DFT results

* threefold-coordinated (sp²) amorphous BN, reaction B-N + H2S → B-SH + H-N of one molecule with one B-N bond, at one 1.48 Å bond picked for a low transition state and for a low product, with the attacked B bonded to 3 N, and the leaving N to 3 B at angles of 102° and 143° to the bond, in the product: r2SCAN+rVV10 (remark: the glass is a bond-switching model; other bonds change too) attacked-B Bader charge 2.12 e, QTAIM charge of the leaving N atom -1.93 e, atoms-in-molecules (AIM) net charge of the molecule's sulfur -0.59 e, transferred-H Bader charge 0.41 e
* bare (111)-oriented iridium surface, N atom (bonded to 2 C and Si; one of 2 alike) of intact adsorbed SiH2(NEt2)2, coverage 0.63 × 10¹⁴ cm⁻²: PBEsol ΔSCF on r2SCAN+rVV10 geometries (remark: its lab check passed, but had no case like this; at best metastable, as a reacted form is lower) binding energy of the N 1s photoemission line (zero at the Fermi level, calibrated using one measured line) 398.10 eV
* amorphous InGaZnO_x (In/Ga/Zn molar ratio 2/3/1), Zn atom (bonded to 4 O at 1.95 to 2.04 Å), defect-free quenched configuration #8: r2SCAN with semicore states (remark: such values missed their lab check; a learned potential made the glass) nuclear quadrupole coupling constant C_Q of ⁶⁷Zn -20.4 MHz
* clean Si(001)-2×1, strained by +1.5% in its plane, neutral As atom on Si's site, A_cell = 2.44 nm²: r2SCAN+rVV10 (remark: a carrier lies partly on the slab's underside; the reference's carrier lies at the surface, so it depends on that one's depth) change in the cell's outward dipole (with As in the top atomic layer, from the slab with As in the ninth atomic layer) 0.72 e Å, change in the cell's outward dipole (with As in the second atomic layer, from the slab with As in the ninth atomic layer) 0.66 e Å, change in the cell's outward dipole (with As in the third atomic layer (between the dimer rows), from the slab with As in the ninth atomic layer) 0.85 e Å, change in the cell's outward dipole (with As in the third atomic layer (under a dimer row), from the slab with As in the ninth atomic layer) 0.62 e Å, change in the cell's outward dipole (with As in the fourth atomic layer (between the dimer rows), from the slab with As in the ninth atomic layer) 0.51 e Å, change in the cell's outward dipole (with As in the fourth atomic layer (under a dimer row), from the slab with As in the ninth atomic layer) 0.57 e Å
* HfCp(NMe2)3 adsorbed on bare In0.5Ga0.5As(110), molecular adsorbate, areal density 0.51 nm⁻²: r2SCAN+rVV10 (remark: the alloy is an ordered stand-in) q_ads (Bader, net) 0.09 e, vacuum level shift ΔE_vac due to adsorption -0.84 eV
* amorphous Ga2O3, O atom (neighbours Ga at 1.81 Å (which has 4 O), Ga at 1.82 Å (4 O), Ga at 1.92 Å (3 O); 3.01 Å from the defect) at an O vacancy (charge 0; the missing O was bonded to 3 Ga; nearest metals Ga at 1.6 Å, Ga at 1.6 Å, Ga at 2.7 Å, Ga at 3.1 Å and Ga at 3.6 Å), broadening width 1 eV, energies corrected to reproduce the experimental peak in ZnO: LAK with a full core hole on r2SCAN geometries (remark: not checked against measurements; a learned potential made the glass) X-ray absorption cross-section σ at O K-edge peak 1 of 2 1.36 Mb, σ_peak (O K-edge, 2nd of 2 peaks) 0.36 Mb
* Ge, S-vacancy complex (SGe–VGe), at the measured lattice, charge +1, spin 1/2, about Cs symmetry, nucleus: Ge with 4 Ge at 2.44 to 2.47 Å, 4.19 Å from the atom with the most spin, mean of 2 alike: PBEsol on HSE06 geometries (remark: probably depends on the cell's size; sensitive to the k-mesh; rough, as it's sensitive to the k-mesh; the isotropic part lacks core polarization) ⁷³Ge Fermi contact hyperfine interaction -6.13 MHz, anisotropic ⁷³Ge hyperfine coupling constant b (A∥ = a + 2b) -1.91 MHz
* isolated Fe adatom at the A-type step (square microfacet) of Rh(111): transition-state theory on PBEsol (remark: the same calculation in r2SCAN+rVV10 missed its lab check on barriers) hopping rate per path along the step edge, at its foot, at 25 °C 94 s⁻¹, hopping rate per path along the step edge, at its foot, at 100 °C 14000 s⁻¹, hopping rate per path along the step edge, at its foot, at 250 °C 4.1e+06 s⁻¹, hopping rate per path along the step edge, at its foot, at 400 °C 9.6e+07 s⁻¹
* C (Fd-3m), B on C's site next to interstitial C, charge 0, spin 1/2, about Cs symmetry, nucleus: C with 4 C at 1.49 to 1.56 Å, 2.13 Å from the atom with the most spin, mean of 2 alike: DD-PBE0 on HSE06 geometries ¹³C Fermi contact term a 46.7 MHz, dipolar part of the ¹³C hyperfine interaction, (A∥ − A_iso)/2 4.23 MHz, atomic spin population (Voronoi partitioning) 0.036 electrons
* rutile (O2Ti), Tc incorporated on the Ti sublattice (TcTi), charge 0, spin 3/2, about D2h symmetry, nucleus: Tc with 6 O at 1.99 to 2.00 Å, part of the defect and with the most spin: PBEsol on HSE06 geometries (remark: not checked against measurements) C_Q(⁹⁹Tc) -6.18 MHz
* SiO2 (P3121), (01-11) surface, α-quartz structure, 16.7 Å slab, with a stepped cut in a cell of 7.31 × 9.83 Å at 110°, on one of the slab's two faces, for the O atom 0.90 Å below the outermost atom: r2SCAN (remark: the slab may have begun to change phase, so it may depend on the thickness; the clean faces are a reconstruction, which may need heat to form; may depend on the slab's thickness; the indices depend on the axes' setting, which may be turned 180° about c from the usual one) q_Bader -1.62 e, shortest oxygen-silicon distance 1.606 angstrom
* intermediate species in the vapor-phase ligand exchange of NbH2Cl3 with BH3 producing NbH3Cl2 and BH2Cl, on the singlet surface, new bonds made with the old ones still present: PBE0-D3(BJ)//ωB97X-D3(BJ) (remark: not checked against measurements) relative enthalpy at 298 K (vs. separated reactants) -110.8 kJ/mol
* GaSb, Ir incorporated on the Ga sublattice (IrGa): DD-RSH-CAM (remark: an unsure finite-size correction; spin-orbit coupling matters here, and is left out; less sure for a partly filled d or f shell) acceptor ionization energy (0/−) 0.58 eV, (0/−) charge transition level below the CBM 0.43 eV
* Si3H8 adsorbed on Br-precovered (7.4 nm⁻²) Si-terminated Mo3Si(110), slab cell with a surface area of 1.35 nm²: optB88-vdW//rev-vdW-DF2 (remark: a rough estimate, and no saddle) adlayer penetration energy, referenced to the gas-phase molecule 0.71 eV
* Si at a Hf site in the (100) twin boundary of the monoclinic HfO2 polymorph, charge state q = 0, one solute per 1.10 nm² of boundary: r2SCAN (remark: not checked against measurements) change in ideal work of separation per segregant atom, Rice-Wang thermodynamic model, segregant remaining at its as-fractured site (negative if embrittling) -0.27 eV, ΔW_sep per unit area, no solute redistribution after cleavage -0.04 J m⁻², as-cleaved fracture-surface segregation energy relative to substitutional solute in bulk HfO2 (negative = attractive) -0.32 eV
* short-circuited Ti(0001)/wurtzite Al0.86Sc0.14N(0001)/Ti(0001) capacitor, 8 cation planes, zigzag-ordered minority cations, hcp Ti matched to film, monodomain, layers counted from the P-tail interface: r2SCAN+rVV10 (remark: not checked against measurements; an interface reacted) average Bader charge of the cations in cation plane 1 1.65 e, average Bader charge of the cations in cation plane 2 2.32 e, average Bader charge of the cations in cation plane 3 2.32 e, average Bader charge of the cations in cation plane 4 2.32 e, average Bader charge of the cations in cation plane 5 2.32 e, average Bader charge of the cations in cation plane 6 2.32 e
* indium gallium oxide (amorphous, 2 In per 1 Ga), In atom (bonded to 5 O and 1 H; to 6 O without the defect; 2.30 Å from the defect) at an O vacancy holding two H (charge +2; as one H on metal and a hydroxyl; the missing O was bonded to 2 In and 2 Ga; nearest metals Ga at 1.9 Å, In at 2.2 Å, In at 2.3 Å, Ga at 3.3 Å and Ga at 3.5 Å): HSE06 on r2SCAN geometries (remark: such values missed their lab check, which had only other elements; a learned potential made the glass) nuclear quadrupole interaction constant C_Q(¹¹⁵In) 383 MHz
* polar orthorhombic Hf0.5Zr0.5O2(111) thin film (space group Pca2_1) with rhodium (111) top and bottom electrodes shorted together, 6 cation planes thick, ordered alloy, fcc Rh strained to fit the film, abrupt single-domain model, polarization counted from cubic fluorite, with 1/2 O removed for each outermost cation at its top interface, at the top electrode: RPBE on r2SCAN+rVV10 geometries (remark: the same calculation in r2SCAN+rVV10 missed its lab check; includes any change in the interface's bonding) switching-induced shift of the electron injection barrier (P away from minus toward the electrode) -0.09 eV
* amorphous In-Ga oxide (In:Ga = 1:2), Ga atom (bonded to 4 O at 1.82 to 1.88 Å) (the higher in coupling of 2 such), defect-free, quenched sample 5: LAK on r2SCAN geometries (remark: such values missed their lab check; a learned potential made the glass; the sign means little, as η is near 1) ⁷¹Ga quadrupolar coupling constant C_Q -7.9 MHz
* monoclinic ZrO2 (P21/c), Ca on Zr's site next to Cl on O's site, charge 0, spin 1/2, on the O site with 3 Zr at a mean 2.09 Å, about C1 symmetry, nucleus: Cl with 3 O at 2.43 to 2.68 Å, 3 Zr at 2.48 to 2.87 Å and 1 Ca at 2.59 Å, part of the defect, 2.43 Å from the atom with the most spin: r2SCAN on HSE06 geometries (remark: this charge is never the stable one) ³⁵Cl quadrupole coupling constant 13.9 MHz, atomic spin population (Voronoi partitioning) 0.144 electrons
* amorphous WO3, one He atom, at one cell's bottleneck, centred 4.13 Å from the nearest atom of the undisturbed glass, closest contact He to O 4.14 Å: r2SCAN on r2SCAN+rVV10 geometries (remark: not checked against measurements; a learned potential made the glass; its cells are open ones, with large voids; the barrier is only a lower bound for its path; a lower path may be missing; the top is approximate, as no saddle converged) energy barrier for permeation from the gas phase to the highest saddle point on the most favourable path through the glass 0.00 eV, bottleneck energy of the easiest diffusion path through the glass, relative to the most stable site 0.01 eV
* a bilayer of GaSe-type Ga2SeTe (Te-Ga-Ga-Se from the bottom) on SnSe2 in AbC AbbA stacking, sites lettered from the bottom, anions in capitals, strained to a common lattice: LDA (remark: not checked against measurements; rough, as the gap is nearly or fully closed) valence band edge referenced to the upper vacuum level -5.323 eV, conduction band edge with respect to the vacuum level above the slab -5.338 eV
* HCl-modified AlN(0001) (4.0 HCl adsorbed per nm², top Al initially 75% NH2-capped and 25% NH3-capped), 1.00 nm² slab cell: r2SCAN+rVV10 (remark: the polar slab has an unscreened field) average Bader charge, before surface modification, on surface N atoms that receive 1 added H -1.52 e, Q_Bader (mean, after modification) of surface N bonded to 1 added H -1.44 e
* hexagonal N6Ta5 (P63/mcm), migration of the Hf interstitial: RPBE on r2SCAN geometries (remark: not checked against measurements; a lower path may be missing; may be a little too low, as the path may rely on the cell's periodic images) activation energy for migration within the (001) plane 5.06 eV, upper bound on the 3D migration barrier 6.34 eV, dissolution energy of Hf at the rate-limiting saddle point (reference: bulk hafnium) 5.26 eV, migration barrier for purely interstitial diffusion, without occupying a host lattice site 14.06 eV